Within PW6B95-D3(BJ)//ωB97X-D3(BJ), the gas-phase ligand exchange Ni(tmeda)Cl2 + Al(C2H5)3 → Ni(tmeda)(C2H5)Cl + Al(C2H5)2Cl (tmeda: tetramethylethylenediamine) (remark: not checked against measurements; a ground state's spin is unsure) is found to have a reaction enthalpy at 298 K of 21.6 kJ/mol. An O atom (bonded to 2 In and 2 Zn; to 1 In and 2 Zn without the defect; 3.68 Å from the defect) at an O vacancy (charge +2; the missing O was bonded to 4 Zn; nearest metals Zn at 1.5 Å, Zn at 1.9 Å, Zn at 2.8 Å, Zn at 2.9 Å and Zn at 3.0 Å) in a-InZnO (In:Zn = 1:3) was studied in DFT-r2SCAN (remark: not checked against measurements; a learned potential made the glass; includes a lasting rearrangement of the glass; without the cell's charged background, about 0.2 eV higher per unit of positive charge; with the core hole its sign may differ), where its initial-state O 1s binding-energy shift (relative to its element's mean in the defect-free film) equals -0.17 eV and its initial-state O 1s binding-energy shift (relative to the same atom without the defect) equals 0.17 eV. Within HSE06-D3(BJ)//r2SCAN+rVV10, the etch step (*GeH)(*Si)2Si(OH) + HF(g) + H2O(g) → (*GeH)(*Si)SiF(OH) + *SiH + H2O(g) (HF breaking the Si-Si back bond, with H2O as the proton's relay) on Si$_{0.5}$Ge$_{0.5}$(100) fully covered by OH–Si–Ge–H dimers, with the adsorbates on alternating sides of the row (central Si, starting bonds to O/Si/Si/Ge = 1.66/2.35/2.36/2.47 Å, dissociation of the 2.35 Å bond, 1.22 nm² per cell) (remark: not checked against measurements; one random arrangement of the alloy) is found to have a co-adsorption energy of both molecules before reaction (negative if bound) of -1.22 eV and a reaction energy (from the separated reactants to the separated products, at the best site found) of -0.81 eV. Mo on the Ga site in β-gallium oxide (space group C2/m, No. 12) (charge +2, spin 1/2, on the Ga site with 6 O at a mean 2.00 Å, about Cs symmetry, nucleus: Ga with 6 O at 1.91 to 2.11 Å, 3.14 Å from the atom with the most spin, mean of 2 alike) was studied in r2SCAN on HSE06 geometries, where its quadrupole coupling eQVzz/h of ⁶⁹Ga equals 15.3 MHz and its net spin on the atom (in its Voronoi cell) equals 0.013 electrons. Co on Al's site in alpha-Al2O3 (space group R-3c) (charge -2, spin 1, about C3 symmetry, nucleus: O with 4 Al at 1.81 to 2.08 Å, 4.23 Å from the atom with the most spin, mean of 3 alike) was studied in DFT-HSE06, where its isotropic ¹⁷O hyperfine coupling a equals -0.89 MHz, its axial ¹⁷O hyperfine coupling b (A∥ = a + 2b) equals -0.18 MHz, its net spin on the atom (in its Voronoi cell) equals 0.001 electrons and its net p spin on the atom (in its PAW sphere) equals 0.001 electrons. Cl diffusion along the Si-terminated 3C-SiC(111)/Rh(111) coincidence interface (surface cell ratio 4:3, misorientation 30°, ε1 = 0.7% and ε2 = 0.7% in SiC) was studied in DFT-PBEsol (remark: the same calculation in r2SCAN missed its lab check; an idealized interface), where its activation energy including any defect formation (along [-101]) equals 2.61 eV and its activation energy including any defect formation (along [1-21]) equals 2.61 eV. Within r2SCAN ΔSCF on r2SCAN+rVV10 geometries, an O atom (in C4H10AlO; bonded to C and Al, and to Cu of the surface) of the adsorbed product of the step AlMe2(OiPr) → AlMe(OiPr)* + Me* on bare Cu(111) surface (1.14 nm⁻² coverage) (remark: not checked against measurements; the product may have lower forms) is found to have a core-level O 1s binding-energy shift (relative to O bonded to C and Al in gaseous AlMe2(OiPr), after adding the adsorbate-free surface's work function) of -0.89 eV, an initial-state part of the O 1s shift (relative to O bonded to C and Al in gaseous AlMe2(OiPr), after adding the adsorbate-free surface's work function) of 1.69 eV and a final-state (screening) part of the O 1s shift (relative to O bonded to C and Al in gaseous AlMe2(OiPr), after adding the adsorbate-free surface's work function) of -2.58 eV. Within DFT-HSE06, an N dangling-bond site backed by two Si with F added, close to the Si$_3$N$_4$/polar-Al$_{0.25}$Ga$_{0.75}$N interfaces (a-Si$_3$N$_4$/Al$_{0.25}$Ga$_{0.75}$N(000-1) N-face, interface 2, 4.6 Å into the a-Si$_3$N$_4$) (remark: one site in one model; the passivant doesn't stay bonded at the defect; the defect moves or rebonds away from this site; this method missed its lab check) is found to have an isotropic N-14 hyperfine coupling of the atom with the most spin (charge state -1) of 32.1 MHz.